* CoNiZnSn (space group P4mm): SCAN mean density of states in a window of roughly ±0.2 eV centred on E_F 0.454 states/eV per atom, spin polarization near the Fermi level -17.97 %, largest local spin magnetic moment μ_spin 1.309 Bohr magnetons
* CrN (space group I4/mmm), +2.25% shear strain between [110] and [001]: DFT-LDA magnetic moment 0.00 μ_B/atom
* Ge₂SbGaTe₅ (space group P3m1), -1% biaxial strain in the (0001) plane: PBE+rVV10L calculated band gap 0.00 eV
* SiC (space group P6̄m2): non-SCC DFTB (tight binding) total-energy difference E − E_P3m1 1214 meV per atom
* YTaReZn (space group F4̄3m): MACE-MPA-0 (machine-learned potential) volume 17.8 Å3/atom
* Ti2HfCN2 (space group Immm): PET-OMat-S (machine-learned potential) isotropic shear modulus μ (Hill approximation) 160.5 GPa, VRH Young's modulus 395.7 GPa
* In2SeS, sheet, +1% biaxial strain in its plane: DFT (PBE) (remark: doubtful) ionization energy 6.20 eV
* MoReS₂Te₂ (space group P3m1): PBE+D3(BJ) formation energy -0.33 eV/atom
* MnPtNi₂ (space group Cmmm): PET-OMat-S (machine-learned potential) (remark: not the ground state) isotropic shear modulus μ (Hill approximation) 83.72 GPa, VRH Young's modulus 218.4 GPa, Poisson's ratio (Voigt–Reuss–Hill average) 0.304, longitudinal acoustic velocity (polycrystalline average) 4.991 km s⁻¹, speed of sound (shear waves, polycrystal) 2.647 km s⁻¹, Debye temperature derived from elastic moduli 376.9 K
* ZnTiFeO₄ (space group P4₁22): PBE+U largest local spin magnetic moment μ_spin 3.720 Bohr magnetons
* BeCd2HgSe4 (space group Pmm2): HSE06@PBE calculated minimum direct band gap 1.321 eV
* In₂AlAs₃ (space group Cc), -1% biaxial strain in the (010) plane: DFT (PBEsol) CBM effective mass 0.03 m_0
* PbFCl-type CaFCl: GLLB-SC CBM effective mass 0.64 m_0
* CoAuCu₂Sn₄ (space group P3m1): revTPSS mean density of states in a window of roughly ±0.2 eV centred on E_F 0.387 states/eV per atom
* In₂Al₅P₂As₅ (space group R3m): PET-MAD-S 1.6 (machine-learned potential) (remark: without LO-TO splitting) maximum zone-center phonon frequency (no LO-TO splitting) 443 1/cm
* AuAgSn₃ (space group C2), +3.6% shear strain between [001] and [010]: PBE+D3(BJ) calculated band gap 0.00 eV